First-principles data

Q: What does r2SCAN+rVV10 with HSE06 band edges give for the Ag vacancy in AgGaTeSe in Cc (Δμ at the growth limit of lowest defect ΔH_f)?
A: The formation energy (E_F = E_g/2) is 0.04 eV.

Task: estimate the r2SCAN with HSE06 band edges result for a Li substitutional on Sr in double perovskite Sr₂ZnMoO₆ in I4/m (Δμ at the growth limit of lowest defect ΔH_f) (remark: further charges may be stable).
Answer: formation energy (charge +1, Fermi level at VBM) 1.70 eV and formation energy (charge -1, Fermi level at VBM) 3.62 eV

Task: estimate the hybrid DFT (HSE06) result for the (010) surface plane of Ba₃PtS₂ (barium platinum sulfide) in Immm (outermost layer Ba₃PtS₂, subsurface Ba₃PtS₂, from the bulk band edges).
Answer: CBM depth below vacuum 1.93 eV

Task: estimate the DFT (r2SCAN) result for the (001) surface of BaMg2Pt2 in I4/mmm (ending in half a plane of Ba over Pt).
Answer: surface energy γ 1.03 J/m2

Q: What does DFT (r2SCAN) give for a disordered solid solution of GaₓSc₁₋ₓTaO₄ (x = 0.35) in P2/c?
A: The ⟨d_NN(Ga–O)⟩ is 2.01 angstrom and the ⟨d_NN(Sc–O)⟩ is 2.11 angstrom.

Q: What does r2SCAN with HSE06 band edges give for the O vacancy in ZnTaO₃F in P-1 (2i, frac. coords. 0.24 0.31 0.5, growth conditions minimizing the defect's E_form) (remark: further charges may be stable)?
A: The formation energy (E_F = E_g/2) is 0.00 eV.

Task: estimate the r2SCAN with HSE06 band edges result for the C vacancy in Be₂C (beryllium carbide) in Fm-3m (Δμ at the growth limit of lowest defect ΔH_f) (remark: further charges may be stable).
Answer: formation energy (E_F = E_g/2) 2.70 eV

Task: estimate the DFT (r2SCAN) result for the (101) surface of ZrPd2Pt5 in I4/mmm (ending in half a plane of Pt over Pt and Pd).
Answer: mean in-plane tensile surface stress 1.8 N/m